DFT results

Crystal, Symmetry, Case, Method, Remark, Result
Ni2Co2Fe, No. 160, -0.75% biaxial strain parallel to (0001), MEAM (force field), -, volume 11.1 Å^3/atom
HfZrO4, Cmmm, -, HSE06, doubtful, electron effective mass m* 0.84 m0
C10H12N2, No. 9, -, HSE06+D3(BJ), -, calculated direct band gap 3.930 eV
Cu2Al5, I4/mmm, -2.25% biaxial strain in the (100) plane, SevenNet-0 (machine-learned potential), -, volume 14.8 Å^3/atom
SrAs2Se3S, P1, P1 order with 41% unlike pairs, r2SCAN, -, "E − E(P1 order, 54% unlike pairs) 6.253 meV per atom"
Ag4Mg5Tl, P4/mmm, "+4.5% biaxial strain in the (001) plane, other dimensions held", r2SCAN, doubtful, E_strained − E_unstrained 29.78 meV per atom
YBrClI, No. 2, -0.5% strain applied along the [010] axis, r²SCAN+D3(BJ), -, E_strained − E_unstrained 0.124 meV per atom; uniaxial stress (tension positive) -0.272 GPa
ordered GeZr0.5Ti0.5O3, No. 6, -, MACE-MPA-0 (machine-learned potential), -, G_VRH 32.73 GPa; E_VRH 87.58 GPa; ν_VRH 0.338; longitudinal wave speed cL in a polycrystal 5.456 km s⁻¹; vt (polycrystal) 2.701 km s⁻¹; Debye temperature from elastic constants 373.8 K